Calculated properties

LAK with a full core hole on r²SCAN geometries run on amorphous gallium zinc oxide with an atomic Ga:Zn ratio of 1:1, O atom (neighbours Ga at 1.83 Å (which has 4 O), Ga at 1.83 Å (4 O), Zn at 2.05 Å (5 O)), pristine structure from quench run 1, 1 eV line broadening, absolute energy scale set by the measured peak of ZnO (remark: not checked against measurements; a learned potential made the glass) finished: peak absorption cross section at the oxygen K edge (1st peak out of 3) = 1.17 Mb, X-ray absorption cross-section σ at the 2nd of 3 O K-edge peaks = 0.77 Mb, O K-edge absorption cross section at the 3rd of 3 peaks = 0.57 Mb
HSE06 run on monoclinic hafnium oxide [P2_1/c, no. 14], complex formed by substitutional tin on the hafnium site and a native oxygen interstitial, charge -1, spin 1/2, about C1 symmetry, nucleus: Hf with 8 O at 2.06 to 2.32 Å, 2.1 Å from the atom with the most spin (remark: this charge is never the stable one; the isotropic part lacks core polarization) finished: ¹⁷⁷Hf isotropic hyperfine parameter a_iso = -26.6 MHz, dipolar ¹⁷⁷Hf hyperfine coupling constant T (A∥ = a_iso + 2T) = -0.59 MHz